DFT results

PBEsol0 run on Si3Sn (R3m), uniaxial strain ε = -3% along [0001] (remark: doubtful: it includes the strain energy of another functional's geometry) finished: strain energy = 10.04 meV per atom
PET-OMAD-S+D3(BJ) (machine-learned potential) run on MgZn3Sn2Si2N8 (C2), +2.4% uniaxial strain along [100] finished: strain energy = 3.719 meV per atom, uniaxial tensile stress (negative in compression) = 4.200 GPa
GGA-PBEsol run on O6Si2Sn (C2), +0.75% (001) biaxial strain finished: strain energy = 0.134 meV per atom, ⟨σ∥⟩ (tension positive) = 0.423 GPa
GFN1-xTB (tight binding) run on Al5InP6 (Cm), uniaxial strain ε = -2% along [010] finished: strain energy = 2.685 meV per atom, uniaxial tensile stress (negative in compression) = -1.954 GPa
SevenNet-l3i5 (machine-learned potential) run on RuPtO4 (Cmmm), +1.5% uniaxial strain along [010] finished: strain energy = 2.565 meV per atom, uniaxial tensile stress (negative in compression) = 4.830 GPa
EAM (force field) run on Al2CoCu (R3m), +3% (10-10) biaxial strain finished: strain energy = 10.01 meV per atom, ⟨σ∥⟩ (tension positive) = 3.552 GPa
r²SCAN run on In6O12W (R-3), uniaxial strain ε = +1% along [11-20] finished: strain energy = 0.544 meV per atom, uniaxial tensile stress (negative in compression) = 1.571 GPa
GFN1-xTB (tight binding) run on Ni8GeSi7 (Pm), +3% biaxial strain in the (100) plane (remark: doubtful: it relaxed to a cell whose proportions differ from the given one's by over 8%) finished: strain energy = 4.618 meV per atom, ⟨σ∥⟩ (tension positive) = 1.758 GPa
GGA-PBEsol run on Ga2InO6Sc (R3), +1.6% (0001) biaxial strain finished: strain energy = 6.270 meV per atom, ⟨σ∥⟩ (tension positive) = 5.985 GPa
r²SCAN run on Al2AsP (R3m), +2.4% (0001) biaxial strain finished: strain energy = 13.88 meV per atom, ⟨σ∥⟩ (tension positive) = 4.144 GPa
SevenNet-l3i5+D3(BJ) (machine-learned potential) run on Sc4AlN5 (I4/mmm), +1% uniaxial strain along [100] finished: strain energy = 1.209 meV per atom, uniaxial tensile stress (negative in compression) = 3.593 GPa
GGA-PBEsol run on GeSe, sheet, +1.5% uniaxial strain along a shortest lattice vector finished: strain energy = 1.166 meV per atom, σ2D (uniaxial, tensile positive) = 0.625 N/m